DFT results

r2SCAN meta-GGA predicts that interstitial Al in Ta₂N (tantalum heminitride) (No. 162) (remark: not checked against measurements; it pushes an atom of N off its site) has a solution energy (against bulk Al) of 6.21 eV.

PBEsol on r²SCAN geometries predicts that an extra Mg atom in amorphous Ta50Si20N30 (relaxed from the largest voids, mean over sites) (remark: not checked against measurements; a learned potential made the glass) has a solution energy (against bulk Mg) of 0.80 eV.

r²SCAN+rVV10 on rescaled r²SCAN geometries gives Cl trapped at a vacancy of Sc in Al3Sc (Pm-3m) (Cl next to 12 Al, including the vacancy's formation, Cl taken from Cl2 gas, removed Sc referred to the pure element) (remark: not checked against measurements) a solution energy (without zero-point energy) of 3.14 eV and a solution energy (with zero-point energy from r2SCAN) of 3.15 eV.

r²SCAN+rVV10 predicts that one Ne atom in a-Si₂N₂O (at the minimum-energy site of one simulation cell, centre 3.19 Å from the closest atom of the guest-free glass, closest contact Ne···O = 3.19 Å) (remark: not checked against measurements; a learned potential made the glass) has a solution energy (from the free gas, negative if bound) of -0.19 eV and a zero-point correction to the solution energy of 0.01 eV.